Calculated properties

Calculations on the reaction Ga(C2H5)3(g) → Ga(C2H5)2* + C2H5* (dissociative adsorption; Ga(C2H5)2 goes to the N rest atom and C2H5 to the In adatom) at an adatom and the nearest rest atom (bare In and bare N) on clean InN(000-1)-2×2 with In adatoms (1.30 nm² cell) with r2SCAN+rVV10 yield a Ga–N distance for the bond formed in the reaction, in the product of 1.87 angstrom and a C–In distance for the bond formed in the reaction, in the product of 2.17 angstrom.